{"compound": "Cd2HO5P", "space_group": "No. 9", "method": "r2SCAN+rVV10", "magnetization M [μ_B/atom]": 0.0}
{"compound": "Tl2PtF6", "space_group": "P-3m1", "method": "r2SCAN meta-GGA", "magnetization M [μ_B/atom]": 0.0}
{"compound": "chalcostibite-type copper antimony diselenide", "method": "r2SCAN meta-GGA", "magnetization M [μ_B/atom]": 0.0}
{"compound": "Cs6PdAu2", "space_group": "P-31m", "method": "r2SCAN+rVV10", "magnetization M [μ_B/atom]": 0.1}
{"compound": "AsNiP", "space_group": "No. 14", "method": "r2SCAN meta-GGA", "magnetization M [μ_B/atom]": 0.0}
{"compound": "rhodium cadmium telluride (Rh2CdTe)", "space_group": "No. 129", "method": "r2SCAN meta-GGA", "magnetization M [μ_B/atom]": 0.0}
{"compound": "LaNiGe", "space_group": "P-6m2", "method": "r2SCAN meta-GGA", "magnetization M [μ_B/atom]": 0.0}
{"compound": "potassium tantalum selenide (K2Ta3Se6)", "space_group": "No. 189", "method": "DFT (PBE)", "magnetization M [μ_B/atom]": 0.0}
{"compound": "tantalum rhenium oxide (TaReO6)", "space_group": "No. 4", "method": "r2SCAN+rVV10", "magnetization M [μ_B/atom]": 0.0}
{"compound": "sodium silver hydride (NaAgH2)", "space_group": "No. 122", "method": "r2SCAN meta-GGA", "magnetization M [μ_B/atom]": 0.0}
{"compound": "GaISe3Zn2", "space_group": "No. 1", "method": "r2SCAN+rVV10", "magnetization M [μ_B/atom]": 0.0}
{"compound": "Th2N2BrCl", "space_group": "P4mm", "method": "r2SCAN meta-GGA", "magnetization M [μ_B/atom]": 0.0}
{"compound": "Ba2PdSb", "space_group": "Fm-3m", "method": "r2SCAN meta-GGA", "magnetization M [μ_B/atom]": 0.0}
{"compound": "tetragonal dysprosium orthoniobate", "method": "r2SCAN meta-GGA", "remark": "4f moments left out", "magnetization M [μ_B/atom]": 0.0}
{"compound": "Pa-Ru compound PaRu", "space_group": "No. 221", "method": "DFT (PBE)", "magnetization M [μ_B/atom]": 0.0}
{"compound": "europium bismuth oxide (Eu2BiO2)", "space_group": "No. 139", "method": "r2SCAN meta-GGA", "remark": "the magnetic order is undecided", "magnetization M [μ_B/atom]": 2.5}
{"compound": "AsBrO3Pb", "space_group": "No. 148", "method": "HSE06+D3", "magnetization M [μ_B/atom]": 0.0}
{"compound": "RbBe2F5", "space_group": "P4132", "method": "r2SCAN meta-GGA", "magnetization M [μ_B/atom]": 0.0}
{"compound": "lithium barium molybdenum oxide (LiBa2MoO6)", "space_group": "No. 225", "method": "r2SCAN+U", "magnetization M [μ_B/atom]": 0.1}
{"compound": "MnP-type NiSi", "space_group": "Pnma", "method": "r2SCAN meta-GGA", "magnetization M [μ_B/atom]": 0.0}
{"compound": "zinc-blende ZnTe", "method": "r2SCAN+D4", "magnetization M [μ_B/atom]": 0.0}
{"compound": "PRu3Si", "space_group": "No. 156", "method": "r2SCAN meta-GGA", "magnetization M [μ_B/atom]": 0.0}
{"compound": "potassium lead fluoride (KPb3F7)", "space_group": "No. 160", "method": "r2SCAN meta-GGA", "magnetization M [μ_B/atom]": 0.0}
{"compound": "sodium thallium fluoride (NaTlF4)", "space_group": "No. 141", "method": "r2SCAN meta-GGA", "magnetization M [μ_B/atom]": 0.0}